Computed values

1. a Si dangling bond (backed by three C) near the interface of SiO2 on 4H-SiC(11-20), 0.8 Å into the 4H-SiC from interface 2, total charge +1, reaction: Si-H + H on an anion → bare Si + H2: r²SCAN + harmonic transition-state theory (remark: one path at one site in one model; the H2 is bound to the site; only H's modes are counted; no tunnelling; the same calculation in HSE06 missed its lab check) kH/kD for the forward reaction at 125 °C 3.3, kH/kD for the forward reaction at 400 °C 2.3, deuterium kinetic isotope effect (kH/kD) for the backward reaction at 125 °C 1.6, deuterium kinetic isotope effect (kH/kD) for the backward reaction at 400 °C 1.6
2. gas-phase dissociative electron attachment e⁻ + GeMe3(NCO) → GeMe2(NCO) + CH3⁻: PBE0-D3(BJ)//ωB97X-D3(BJ) (remark: not checked against measurements) thermodynamic threshold energy at 0 K 3.40 eV
3. indium gallium oxide (amorphous, 1 In per 1 Ga), O atom (neighbours Ga at 1.91 Å (which has 5 O), In at 2.09 Å (4 O), In at 2.13 Å (5 O); 3.06 Å from the defect) at an O vacancy (charge 0; the missing O was bonded to 2 In and 1 Ga; nearest metals In at 1.8 Å, In at 2.3 Å, Ga at 3.0 Å, Ga at 3.1 Å and Ga at 3.3 Å): HSE06 ΔSCF on r²SCAN geometries (remark: not checked against measurements; a learned potential made the glass) O 1s core-level binding energy shift relative to the O average in the defect-free film -0.58 eV
4. ZnInGaO4 [R3m], interstitial H, ordered model, charge +1, no free-carrier scattering, 1e20 defects/cm³, averaged over directions: r²SCAN + T-matrix and Boltzmann transport (remark: this method missed its lab check on dopants that give free carriers; the defect's scattering is probably a little low; the real, disordered material conducts heat much less well; rough, as an atom is too loosely held to be harmonic) 300 K lattice thermal conductivity with phonon MFPs boundary-limited to 20 nm 4.87 W/(m·K), 300 K lattice thermal conductivity with phonon MFPs boundary-limited to 100 nm 7.88 W/(m·K), 300 K lattice thermal conductivity with phonon MFPs boundary-limited to 1000 nm 12.8 W/(m·K)
5. otherwise H-saturated Si(001)(2×1), reaction SiCl4(g) → SiCl3* + Cl* (dissociative adsorption) at the two atoms of one dimer (bare Si and bare Si), 2.36 nm² cell: rev-vdW-DF2//r²SCAN+rVV10 (remark: not checked against measurements) adsorption energy prior to reaction, negative for binding -0.39 eV, overall reaction energy, from the separated reactants to the product -2.47 eV
6. single Al atom on freestanding monolayer 1H-WSe2 with one W and three adjacent Se atoms removed from the upper face: RPBE on r²SCAN+rVV10 geometries (remark: not checked against measurements; a trap on the path costs more to leave; from below, a trap on the path costs more to leave; leaving the opening costs more) top-to-bottom penetration barrier (Eb) from the as-landed adsorbed state 0.10 eV, activation energy for passing through the sheet from below, starting from the landing site 0.98 eV
7. adsorption of MoO2Cl2 on Ta-terminated θ-TaN(0001) (bare), coverage 1.12 per nm², intact: r²SCAN+rVV10 (remark: partly dissociated, with a bond stretched by over 18%; the surface is metastable, as it has a lower form; at best metastable, as a reacted form is lower in r2SCAN+rVV10) adsorbate net charge from Bader analysis -2.45 e, change in surface work function due to the adsorbate -0.81 eV
8. HNMe2 adsorbed on Co(0001), with a full layer of H in fcc hollows, coverage 1.19 per nm², intact: vdW-DF2 (remark: not checked against measurements; at best metastable, as a reacted form is lower in r2SCAN+rVV10) adsorption energy, defined as E(adsorbate/surface) − E(surface) − E(free adsorbate) -0.39 eV